Simulation summary

Crystal  Symmetry  System  Method  Work function φ [eV]
tetragonal Zr2Ni2Au(100) slab  P4/mbm, #127  film 10.4 angstroms in thickness  HSE12s  3.5